Simulation summary

| compound | functional | remark | excess energy of C on a substitutional site over the most favorable C configuration there [eV] | energy penalty for interstitial occupancy by C relative to its most stable state there [eV] |
|---|---|---|---|---|
| C diffusion along the Σ5 (001) twist grain boundary in fcc Rh | r2SCAN | this method missed its lab check | 1.04 | 0.00 |